| crystal | space group | theory | result |
|---|---|---|---|
| strontium hydride fluoride | P42/mmc | r2SCAN | mass density 3.65 g/cm³; decomposition energy (negative if stable) 17 meV/atom; E_coh per atom 4.10 eV atom⁻¹ |
| BaSrPtAl | P3m1 | r2SCAN+rVV10 | mass density 5.10 g/cm³; decomposition energy (negative if stable) 76 meV/atom; E_coh per atom 4.13 eV atom⁻¹; total density of states (TDOS) at EF 1.07 per eV per atom |